- CaPd₂AsP₃ (Imm2, #44), biaxially strained by +2.4% in the (001) plane, cell otherwise fixed: BEEF-vdW lowest optical phonon at the zone centre (negative if imaginary) 18.29 cm⁻¹
- CsH2N (P21/m): r2SCAN+D4 lowest optical phonon at the zone centre (negative if imaginary) 34.87 cm⁻¹, mean electronic relative permittivity 2.778, long-wavelength refractive index (mean over directions) 1.667
- La₄Mg₃Ga (R3̄m, #166): HSE lowest optical phonon at the zone centre (negative if imaginary) 63.48 cm⁻¹
- LaAgMgAl₄ (P4/mmm, #123), with the lattice vectors of LaAgMgIn₄: HSE lowest optical phonon at the zone centre (negative if imaginary) 46.07 cm⁻¹
- PtSSe (P3m1, #156), pressurized to 2 GPa: rVV10 lowest optical phonon at the zone centre (negative if imaginary) 30.53 cm⁻¹
- ordered Sr₂SBr₀.₅Cl₁.₅ (Cm, #8): GGA-PBEsol lowest optical phonon at the zone centre (negative if imaginary) 62.46 cm⁻¹, mean electronic relative permittivity 3.425, long-wavelength refractive index (mean over directions) 1.851
- pyrochlore Lu2Hf2O7 (Fd-3m): MACE-MPA-0 (machine-learned potential) lowest optical phonon at the zone centre (negative if imaginary) -34.56 cm⁻¹
- δ-Sb₂Te, biaxially strained by +3% in the (0001) plane, cell otherwise fixed: BEEF-vdW lowest optical phonon at the zone centre (negative if imaginary) 15.26 cm⁻¹